Computed values

formula  space group  method  remark  result
BiSn2SbS5  Cmc21  r2SCAN meta-GGA  doubtful: the gap is so narrow that the bands may be inverted  reciprocal of the direction-averaged inverse hole effective mass 1.487 m_0
ordered ReAl0.5Ga0.5Si  I-4m2  LAK  doubtful  reciprocal of the direction-averaged inverse hole effective mass 0.247 m_0
Si2H8NO2P  P21/c  r²SCAN+D3(BJ)  doubtful: it relaxed to a cell whose proportions differ from the given one's by over 8%  reciprocal of the direction-averaged inverse hole effective mass 4.981 m_0
CaSnSb2O8  C2/m  r2SCAN meta-GGA  -  reciprocal of the direction-averaged inverse hole effective mass 1.672 m_0; Hill-averaged shear modulus GH 84.88 GPa; VRH Young's modulus 219.3 GPa; Hill-averaged Poisson ratio 0.292; polycrystalline longitudinal sound velocity 7.010 km/s